* RaCu2O2 (radium copper oxide) (No. 141), temperature: 300, mass of: Ra, mass: 137.3: Boltzmann equation in the hybrid HSE06, with Ra's mass set to 137.3 average κL at 300 K (HSE06 BTE, one element's mass modified) 2.96 W m-1 K-1, largest principal value of the HSE06 BTE lattice thermal conductivity tensor at 300 K after mass substitution on one element 3.48 W m-1 K-1, lattice thermal conductivity along the least conductive direction at 300 K (BTE, HSE06, atomic mass of one element changed) 1.92 W m-1 K-1, κph along the most conductive direction divided by κph along the least conductive at 300 K (Peierls–Boltzmann equation, HSE06, one element's mass artificially changed) 1.81, isotopically pure κ_lat at 300 K (orientational average, phonon BTE, HSE06, mass substitution on one element) 2.98 W m-1 K-1, mean relative phonon linewidth at 300 K (BTE, HSE06, one element's mass changed) 3.98 %
* PbGe(BO3)2 (No. 148), temperature: 300, mass of: Pb, mass: 87.6: Boltzmann equation in the hybrid HSE06, with Pb's mass set to 87.6 average κL at 300 K (HSE06 BTE, one element's mass modified) 5.64 W m-1 K-1, largest principal value of the HSE06 BTE lattice thermal conductivity tensor at 300 K after mass substitution on one element 6.78 W m-1 K-1, lattice thermal conductivity along the least conductive direction at 300 K (BTE, HSE06, atomic mass of one element changed) 3.36 W m-1 K-1, κph along the most conductive direction divided by κph along the least conductive at 300 K (Peierls–Boltzmann equation, HSE06, one element's mass artificially changed) 2.02, isotopically pure κ_lat at 300 K (orientational average, phonon BTE, HSE06, mass substitution on one element) 5.71 W m-1 K-1, mean relative phonon linewidth at 300 K (BTE, HSE06, one element's mass changed) 1.88 %
* scheelite-type CaWO4, temperature: 300, mass of: Ca, mass: 87.6: Boltzmann equation in the hybrid HSE06, with Ca's mass set to 87.6 average κL at 300 K (HSE06 BTE, one element's mass modified) 2.35 W m-1 K-1, largest principal value of the HSE06 BTE lattice thermal conductivity tensor at 300 K after mass substitution on one element 2.37 W m-1 K-1, lattice thermal conductivity along the least conductive direction at 300 K (BTE, HSE06, atomic mass of one element changed) 2.33 W m-1 K-1, κph along the most conductive direction divided by κph along the least conductive at 300 K (Peierls–Boltzmann equation, HSE06, one element's mass artificially changed) 1.02, isotopically pure κ_lat at 300 K (orientational average, phonon BTE, HSE06, mass substitution on one element) 2.36 W m-1 K-1, mean relative phonon linewidth at 300 K (BTE, HSE06, one element's mass changed) 3.02 %
* Ca2MnSnO6 (calcium manganese tin oxide) (No. 14), temperature: 300, mass of: Sn, mass: 47.9: Boltzmann equation in the hybrid HSE06, with Sn's mass set to 47.9 (remark: without scattering by spins) average κL at 300 K (HSE06 BTE, one element's mass modified) 7.26 W m-1 K-1, largest principal value of the HSE06 BTE lattice thermal conductivity tensor at 300 K after mass substitution on one element 8.04 W m-1 K-1, lattice thermal conductivity along the least conductive direction at 300 K (BTE, HSE06, atomic mass of one element changed) 6.83 W m-1 K-1, κph along the most conductive direction divided by κph along the least conductive at 300 K (Peierls–Boltzmann equation, HSE06, one element's mass artificially changed) 1.18, isotopically pure κ_lat at 300 K (orientational average, phonon BTE, HSE06, mass substitution on one element) 7.29 W m-1 K-1, a-axis phonon thermal conductivity κph at T = 300 K from HSE06 Boltzmann transport with one element's mass artificially changed 6.98 W m-1 K-1